We ran Stillinger-Weber (force field) on CdHgZn2S4 in Cm and found that its V/N is 22.2 Å³ per atom.

When the (001) facet of Ni8 W1 in I4/mmm (thickness t = 7.1 Å) is calculated with r2SCAN, the surface energy σ is 2.81 J m-2.